perovskite-type SrTiO3 in which barium replaces 2 of the strontium atoms in 8 formula units, unstressed Cm phase, single quasi-random configuration, pseudocubic frame with a ≤ b ≤ c / PBEsol on r²SCAN+rVV10 geometries (remark: not checked against measurements) / average Born effective charge of Ba along the a axis 2.76 e / mean Born effective charge Z*_bb of Ba 2.76 e / mean barium Born dynamical charge along c 2.76 e / average Born effective charge of Sr along the a axis 2.56 e / mean Born effective charge Z*_bb of Sr 2.57 e / mean strontium Born dynamical charge along c 2.57 e
perovskite BaTiO3 with 3 Sn for Ti in 8 formula units, one quasi-random cell, stress-free, space group Cm, pseudocubic axes a ≤ b ≤ c / PBEsol on r²SCAN+rVV10 geometries (remark: not checked against measurements) / average Born effective charge of Ba along the a axis 2.78 e / mean Born effective charge Z*_bb of Ba 2.80 e / mean barium Born dynamical charge along c 2.80 e / average Born effective charge of Sn along the a axis 5.17 e / mean Born effective charge Z*_bb of Sn 4.71 e / mean tin Born dynamical charge along c 4.71 e
Ruddlesden-Popper Ba3Ti2O7, stress-free, space group Fmm2, the ideal Ruddlesden-Popper cell's axes a ≤ b / PBEsol on r²SCAN+rVV10 geometries (remark: not checked against measurements) / average Born effective charge of Ba along the a axis 2.73 e / mean Born effective charge Z*_bb of Ba 2.73 e / mean barium Born dynamical charge along c 2.85 e / average Born effective charge of Ti along the a axis 6.27 e / mean Born effective charge Z*_bb of Ti 6.27 e / mean titanium Born dynamical charge along c 5.56 e
perovskite-type BaTiO3 in which tin replaces 1 of the titanium atoms in 8 formula units, fully optimized at 0 GPa, space group R3m, pseudocubic axes chosen so that a ≤ b ≤ c / PBEsol on r²SCAN+rVV10 geometries (remark: not checked against measurements) / average Born effective charge of Ba along the a axis 2.80 e / mean Born effective charge Z*_bb of Ba 2.80 e / mean barium Born dynamical charge along c 2.80 e / average Born effective charge of Ti along the a axis 6.04 e / mean Born effective charge Z*_bb of Ti 6.04 e / mean titanium Born dynamical charge along c 6.04 e
defective BaTiO3 in the perovskite structure with 1 O vacancy and 1 Ti-site Ba per 8 f.u., minimum-energy configuration among those sampled, fully optimized, Cm symmetry, a ≤ b ≤ c in pseudocubic notation / PBEsol on r²SCAN+rVV10 geometries (remark: not checked against measurements) / average Born effective charge of Ba along the a axis 2.82 e / mean Born effective charge Z*_bb of Ba 2.82 e / mean barium Born dynamical charge along c 2.87 e / average Born effective charge of Ti along the a axis 5.09 e / mean Born effective charge Z*_bb of Ti 5.09 e / mean titanium Born dynamical charge along c 4.24 e
RP-structured Ba3Zr2O7, (001) film at -2% biaxial strain, space group Ccce, the ideal Ruddlesden-Popper cell's axes a ≤ b / PBEsol on r²SCAN+rVV10 geometries (remark: not checked against measurements) / average Born effective charge of Ba along the a axis 2.64 e / mean Born effective charge Z*_bb of Ba 2.64 e / mean barium Born dynamical charge along c 2.91 e / average Born effective charge of Zr along the a axis 6.09 e / mean Born effective charge Z*_bb of Zr 6.09 e / mean zirconium Born dynamical charge along c 5.32 e
BaZrO3 (perovskite), (001) film at +2% biaxial strain, space group Fmmm, pseudocubic axes a ≤ b / PBEsol on r²SCAN+rVV10 geometries (remark: not checked against measurements) / average Born effective charge of Ba along the a axis 2.74 e / mean Born effective charge Z*_bb of Ba 2.72 e / mean barium Born dynamical charge along c 2.73 e / average Born effective charge of Zr along the a axis 6.00 e / mean Born effective charge Z*_bb of Zr 5.99 e / mean zirconium Born dynamical charge along c 6.33 e
perovskite-type BaTiO3 in which tin replaces 7 of the titanium atoms in 8 formula units, one quasi-random cell, stress-free, space group Pm-3m, pseudocubic axes a ≤ b ≤ c / PBEsol on r²SCAN+rVV10 geometries (remark: not checked against measurements) / average Born effective charge of Ba along the a axis 2.78 e / mean Born effective charge Z*_bb of Ba 2.78 e / mean barium Born dynamical charge along c 2.78 e / average Born effective charge of Sn along the a axis 4.55 e / mean Born effective charge Z*_bb of Sn 4.55 e / mean tin Born dynamical charge along c 4.55 e
perovskite SrTiO3 with 1 Ba for Sr in 4 formula units, (111) film at +2% biaxial strain, space group Pm, pseudocubic axes a ≤ b ≤ c / PBEsol on r²SCAN+rVV10 geometries (remark: not checked against measurements; for one orientation of the dopants) / average Born effective charge of Ba along the a axis 2.74 e / mean Born effective charge Z*_bb of Ba 2.75 e / mean barium Born dynamical charge along c 2.75 e / average Born effective charge of Sr along the a axis 2.58 e / mean Born effective charge Z*_bb of Sr 2.58 e / mean strontium Born dynamical charge along c 2.58 e
BaTiO3 (perovskite), (111) film clamped to the lattice of SrRuO3, space group R3m, pseudocubic axes a ≤ b ≤ c / PBEsol on r²SCAN+rVV10 geometries (remark: not checked against measurements) / average Born effective charge of Ba along the a axis 2.81 e / mean Born effective charge Z*_bb of Ba 2.81 e / mean barium Born dynamical charge along c 2.81 e / average Born effective charge of Ti along the a axis 6.60 e / mean Born effective charge Z*_bb of Ti 6.60 e / mean titanium Born dynamical charge along c 6.61 e
defective BaTiO3 in the perovskite structure with 1 Ba vacancy and 2 Ti-site Nb per 8 f.u., minimum-energy configuration among those sampled, fully optimized, Cm symmetry, a ≤ b ≤ c in pseudocubic notation / PBEsol on r²SCAN+rVV10 geometries (remark: not checked against measurements) / average Born effective charge of Ba along the a axis 2.76 e / mean Born effective charge Z*_bb of Ba 2.76 e / mean barium Born dynamical charge along c 2.78 e / average Born effective charge of Nb along the a axis 7.63 e / mean Born effective charge Z*_bb of Nb 7.63 e / mean niobium Born dynamical charge along c 7.90 e
perovskite-type BaTiO3 in which zirconium replaces 4 of the titanium atoms in 8 formula units, single quasirandom supercell relaxed to zero stress, Cc, pseudocubic axes ordered a ≤ b ≤ c / PBEsol on r²SCAN+rVV10 geometries (remark: not checked against measurements) / average Born effective charge of Ba along the a axis 2.76 e / mean Born effective charge Z*_bb of Ba 2.77 e / mean barium Born dynamical charge along c 2.77 e / average Born effective charge of Ti along the a axis 5.86 e / mean Born effective charge Z*_bb of Ti 5.72 e / mean titanium Born dynamical charge along c 5.72 e